Task: estimate the r2SCAN result for a tetragonal Fe6GeSi(100) slab (space group P4/mmm).
Answer: specific surface energy 1.82 J/m2

Q: What does r2SCAN give for a tetragonal InCuGeS4(121) slab (space group I-4) (remark: may be polar)?
A: The specific surface energy is 0.47 J/m2.

Q: What does r2SCAN give for an orthorhombic GaMg2AsN4(120) slab (space group Pmn21)?
A: The specific surface energy is 1.54 J/m2.

Q: What does r2SCAN give for a tetragonal SnMgCu2Te4(110) slab (space group I-4) (remark: may be polar)?
A: The specific surface energy is 0.41 J/m2.

Task: estimate the r2SCAN+rVV10 result for a tetragonal SnBe2GeP4(001) slab (space group I-4) (remark: may be polar).
Answer: specific surface energy 1.31 J/m2

Task: estimate the r2SCAN result for a cubic PtBiSe(211) slab (space group P213).
Answer: specific surface energy 0.59 J/m2

Q: What does r2SCAN give for the (001) surface of Mg2SnO4 (space group P4122) (remark: may be polar)?
A: The specific surface energy is 2.03 J/m2.

Task: estimate the r2SCAN result for a higher manganese silicide Mn4Si7(111) slab (remark: may be polar).
Answer: specific surface energy 1.89 J/m2

Task: estimate the r2SCAN result for a monoclinic In8Sc7LaSe16(001) slab (space group C2/m) (remark: may be polar).
Answer: specific surface energy 0.27 J/m2

Q: What does r2SCAN give for a hexagonal V2TiB6(11-21) slab (space group P6/mmm)?
A: The specific surface energy is 2.50 J/m2.

Task: estimate the r2SCAN result for a cubic InAg2Ca(311) slab (space group Fm-3m) (remark: perhaps lowered by a distortion).
Answer: specific surface energy 0.82 J/m2

Task: estimate the r2SCAN result for the (111) surface of Y2Ni4Ga3 (space group Cmce) (no spin).
Answer: specific surface energy 1.45 J/m2

Q: What does r2SCAN give for the (110) surface of Ta6Ni16Ge7 (space group Fm-3m) (no spin)?
A: The specific surface energy is 2.12 J/m2.

Task: estimate the r2SCAN+rVV10 result for a triclinic ZrIn7Hg16Ag8Se32(001) slab (space group P1) (remark: perhaps lowered by a distortion).
Answer: specific surface energy 0.40 J/m2

Q: What does r2SCAN give for the (110) surface of AgMg2GaS4 (space group I-42m)?
A: The specific surface energy is 0.59 J/m2.

Task: estimate the PBEsol result for a rocksalt zirconium(IV) carbide(100) slab.
Answer: specific surface energy 1.82 J/m2
Measurements on ZrC (Fm-3m) find a mean surface energy of 0.9 J/m².

Task: estimate the r2SCAN result for a triclinic AgNb8Mo3O32(100) slab (space group P1).
Answer: specific surface energy 0.39 J/m2

Task: estimate the r2SCAN+rVV10 result for the (310) surface of Mg2HgSe3 (space group Cmc21).
Answer: specific surface energy 0.46 J/m2

Task: estimate the r2SCAN+rVV10 result for the (001) surface of Cu2CdSiTe3Se (space group Cm).
Answer: specific surface energy 0.44 J/m2

Q: What does r2SCAN+rVV10 give for an orthorhombic Pt3La4Si(001) slab (space group Pmm2)?
A: The specific surface energy is 0.90 J/m2.

Task: estimate the r2SCAN result for a tetragonal V4Ta11(101) slab (space group P42/mnm).
Answer: specific surface energy 2.71 J/m2

Task: estimate the r2SCAN result for an orthorhombic NiSr2Ge3(010) slab (space group Fmmm) (ISPIN = 1).
Answer: specific surface energy 1.11 J/m2

Q: What does r2SCAN+rVV10 give for the (111) surface of ZrP2 (space group Pnma)?
A: The specific surface energy is 1.45 J/m2.

Q: What does r2SCAN give for the (10-12) surface of YCuPb (space group P63mc)?
A: The specific surface energy is 1.10 J/m2.